DFT results

Q: What does r²SCAN+rVV10 give for the α2-Ti3Al(10-10)/orthorhombic Ag3Sn(001) interface?
A: The work of separation W_sep is 3.15 J m-2, the minimum interfacial distance is 2.82 angstrom and the Φ(Ti3Al) − Φ(Ag3Sn) is 0.06 eV.

Task: estimate the r²SCAN+rVV10 result for the tetragonal Ni3P(110)/cubic GeTe(100) interface.
Answer: minimum interfacial distance 2.36 angstrom and interface dipole Δ 0.56 eV

Task: estimate the HSE06 with r²SCAN's spin-orbit shift result for PtSe2 on SnSb2Te4.
Answer: calculated band gap of SnSb2Te4 0.585 eV and calculated band gap of PtSe2 1.741 eV

Q: What does r²SCAN+rVV10 with HSE06 band edges give for a Cu3Au(111) coating on β-silicon nitride-type Si3N4(10−10)?
A: The E_c − E_F at the interface is 3.48 eV.

Q: What does r²SCAN+rVV10 give for the rhombohedral RbDyS2(10-14)/orthorhombic FeP2(010) interface?
A: The work of separation W_sep is 0.55 J m-2, the minimum interfacial distance is 2.16 angstrom and the interface dipole Δ is -1.94 eV.

Q: What does r²SCAN with HSE06 band edges give for NiSi2 on a Si(111) substrate, with Ir segregation (remark: this method failed its lab check)?
A: The E_c − E_F at the interface is 0.70 eV and the E_F − E_v at the interface is 0.42 eV.

Task: estimate the DFT-r2SCAN result for ReSi on a H-terminated diamond(001) substrate.
Answer: interfacial energy per unit area (γ_int) 2.52 J m-2

Q: What does a dielectric-dependent hybrid+SOC give for LaGa0.75In0.25O3/PbHf0.75Ti0.25O3 grown on GdScO3(001) (remark: this method failed a lab check: barrier for electrons)?
A: The CBO (PbHf0.75Ti0.25O3 relative to LaGa0.75In0.25O3) is -1.783 eV.

Task: estimate the DFT-r2SCAN result for Ca0.7La0.3O1.15 on a GaN substrate (remark: a learned potential made the glass).
Answer: density of the dielectric 3.785 g/cm³ and gate dielectric optical permittivity ε_opt 3.423

Q: What does r²SCAN with HSE06 band edges give for a crystalline Ta3Lu gate on HfO2, interfacial oxygen 4.5 nm⁻² (remark: a learned potential made the glass; doubtful)?
A: The E_F − E_v at the interface is 4.293 eV.

Task: estimate the r²SCAN+rVV10 result for the sodalite-type Ca4Al6O13(100)/orthorhombic Ba2PdF6(100) interface.
Answer: work of separation W_sep 1.48 J m-2, minimum interfacial distance 1.76 angstrom and interface dipole Δ 0.17 eV

Task: estimate the r²SCAN+rVV10 with HSE06 band edges result for cubic ZnAl2O4(100)/rock-salt NiO(100).
Answer: VBO (ZnAl2O4 relative to NiO) -2.81 eV and CBO (ZnAl2O4 relative to NiO) -1.40 eV